clean Ru(0001), inhibitor layer of 3-hexyne (bound by hexyne → C6H9* + ½ H2), in-plane cell area 1.57 nm², areal density of 0.6 molecules/nm² by r²SCAN+rVV10 => fractional coverage based on van der Waals radii 0.22, largest opening diameter 8.6 Å, mean vertical distance from the surface to the molecules' topmost atoms 4.5 Å
O vacancy near the interface of monoclinic-phase HfO$_{2}$(001) on an amorphous SiO$_{2}$ layer, 0.2 Å into the monoclinic HfO2 from interface 1, at a site bonded to 2 Hf + 1 Si by HSE06 (remark: one site in one model; this method missed its lab check) => U_eff (q = 0) 2.66 eV, U_eff (q = -1) 0.25 eV
gaseous SiMe3, name: trimethylsilyl radical by ωB97X-D3(BJ) => E$_{ZPE}$ 3.002 eV
amorphous InGaZnO4 (cooled at 3 K/ps), O atom (bonded to 3 In; to 3 In and 1 Zn without the defect; 3.77 Å from the defect) at an O vacancy (charge +2; the missing O was bonded to 1 In, 1 Ga and 2 Zn; nearest metals Zn at 2.2 Å, In at 2.5 Å, Ga at 2.7 Å, Zn at 3.0 Å and In at 3.5 Å) by HSE06 on r²SCAN geometries (remark: such values missed their lab check; a learned potential made the glass; includes a lasting rearrangement of the glass) => ¹⁷O NMR quadrupolar coupling parameter C_Q 5.81 MHz
gaseous GaHBr2, name: dibromohydridogallium by ωB97M-V//ωB97X-D3(BJ) => cation energy change on optimisation from the neutral molecule's geometry -0.65 eV, ΔE$_{relax}$ (anion, neutral geometry → anion geometry) -1.16 eV
dehydrated amorphous SiO$_{2}$ with strained, exposed Si sites and 1.4 free OH/nm², C atom (in C11H13Hf; bonded to 3 H and Hf) of reacted HfCp2Me2 (split into C11H13Hf (on O) and CH3 (on Si)), θ = 0.69 nm⁻² by PBEsol ΔSCF on r²SCAN+rVV10 geometries (remark: its lab check passed, but had no case like this; one small patch, and a learned potential made the glass; the surface is metastable, as it has a lower form; other products may be lower) => C 1s core-electron binding energy (CEBE) from the adsorbate-free substrate's vacuum level on a scale anchored to one measured line 288.66 eV
gas-phase reaction Si(vinyl)(NMe2)3 → Si(NMe2)3 + vinyl by a collision-limit estimate on r²SCAN-D4//PBE0-D3(BJ) (remark: not checked against measurements) => upper-limit estimate of log10(k$_{∞}$ / s⁻¹) at T = 200 °C -22.4, upper-limit estimate of log10(k$_{∞}$ / s⁻¹) at T = 300 °C -15.0, upper-limit estimate of log10(k$_{∞}$ / s⁻¹) at T = 400 °C -9.9
solid Al(iPr-guan)2(NMe2), molecular crystal, sp. gr. C2/c, Z(primitive) = 2 by rev-vdW-DF2 (remark: this method missed its lab check on differences between like compounds; this functional's sublimation energies depend on the pseudopotentials) => ΔE$_{sub}$ (static, no vibrations) 136.1 kJ/mol, enthalpy of sublimation at 298 K, estimated as the static sublimation energy minus 2RT 131.1 kJ/mol, crystal dissociation energy into unrelaxed monomers 144.5 kJ/mol, monomer relaxation energy E(optimized) − E(crystal geometry) -8.5 kJ/mol
the gas-phase dissociative ionization e⁻ + Al(GeH3)Cl2 → AlCl2⁺ + GeH3 + 2 e⁻ by PBE0-D3(BJ)//ωB97X-D3(BJ) (remark: not checked against measurements) => 0 K thermochemical threshold energy 10.81 eV
Nb at the Σ11 (332) symmetric tilt grain boundary about [1$\bar{1}$0] in bcc Mo, Γ = 1/0.93 atoms/nm² by r²SCAN (remark: only its sign was checked against measurements) => Rice-Wang embrittlement energy per solute atom, signed negative for embrittlers and positive for cohesion enhancers, solute at its lowest-energy site on either fracture surface 0.03 eV, areal change in separation energy caused by the solute, for the most favorable site on either fracture surface 0.01 J/m2
the gas-phase silylation AlCl3 + Si2H6 → Al(SiH3)Cl2 + SiH3Cl by PW6B95-D3(BJ)//ωB97X-D3(BJ) (remark: not checked against measurements; part of the path wasn't followed, so the barrier may be higher) => singlet TS enthalpy relative to isolated reactants (T = 298 K) 103.1 kJ/mol
2L-HfSe$_{2}$ (antiparallel, AbC AcB → AbC BaC sliding), 1 GPa pressure applied perpendicular to the layers, first letter is the lowest site, anion sites in capitals by optB86b-vdW (remark: not checked against measurements; sensitive to the choice of valence shells) => shear domain-wall energy per unit length in the FK model 0.778 eV/nm, line energy of a tensile domain wall in the Frenkel-Kontorova model 1.219 eV/nm, tensile soliton width (Frenkel-Kontorova model) 5.77 nm
AlMe2Cl adsorbed on aminated monoclinic HfO2(001), with 3.8 bridging NH2 and 3.8 bridging OH per nm², non-dissociative adsorption, θ = 0.95 nm⁻² by RPA@PBEsol//r²SCAN+rVV10 (remark: not checked against measurements; counts from the monomer, though the vapour can be largely dimers; the surface is metastable, as it has a lower form) => ΔE$_{ads}$ (negative means binding) -1.84 eV
the reaction Al(CH3)* + H* → Al* + CH4* on Al-terminated Al3Ta(110) by optB88-vdW//rev-vdW-DF2 (remark: this method puts whole depositions too far uphill) => reaction energy relative to isolated adsorbed species, without coadsorbate interactions -0.58 eV
polycrystalline fluorite CoSi2 interconnect line with no liner, aspect ratio of 2, T = 295 K, totally diffuse walls, grain length matching line width by r²SCAN + a Boltzmann-Landauer line model (remark: not checked against measurements; some of the line model's inputs missed their lab checks; the grain boundaries' resistance may not be converged; a grain boundary is taken without spin, though a magnetic state lies lower; the grain boundaries' resistance may depend on the cell) => normalized line resistance R/L for a 8 nm trench width 3630 Ω/μm, normalized line resistance R/L for a 10 nm trench width 1940 Ω/μm, normalized line resistance R/L for a 15 nm trench width 639 Ω/μm, normalized line resistance R/L for a 20 nm trench width 296 Ω/μm, normalized line resistance R/L for a 50 nm trench width 29.3 Ω/μm
the reaction CH3C(O)CHC(CH2)O* → CH3CCHC(CH2)O* + O* on Ni/Si-terminated NiSi(111) by rev-vdW-DF2 (remark: not checked against measurements) => reaction energy relative to isolated adsorbed species, without coadsorbate interactions -0.69 eV